First-principles data

When monoclinic ordered MgGeAs1.5P0.5 in C2, No. 5 is calculated with DFT-HSE06 (remark: doubtful: it includes the strain energy of another functional's geometry), the E_mix (ref. MgGeP2 and MgGeAs2, both I-42d) is 2.281 meV/atom.